Calculated properties

[transition-state theory on HSE06-D3(BJ)//r2SCAN+rVV10] amorphous SiO2 surface with an OH density of 4.1 nm⁻², reaction O-H* + HfCp2Cl2 → O-Hf(C5H5)2Cl* + HCl (HfCp2Cl2 = dichlorobis(cyclopentadienyl)hafnium) at a full inhibitor layer of bis(dimethylamino)dimethylsilane (bound by SiMe2(NMe2)2 + H* → SiC4H12N* + C2H7N; 2.1 per nm²), 1.45 nm² surface unit cell, gas-phase pressure of 10 Pa (remark: not checked against measurements; an unconfirmed saddle; one patch of a glass that a learned potential made; the slab has a lower form; with estimated vibrations): Arrhenius activation energy at 250 °C, relative to the adsorbed state = 1.82 eV, log10 of the surface reaction rate constant relative to the adsorbed state, k in s⁻¹, T = 250 °C = -6.9, log10 of the reverse rate constant in s⁻¹ at 250 °C = 11.3, log10 of the reactive uptake coefficient at 250 °C = -16.4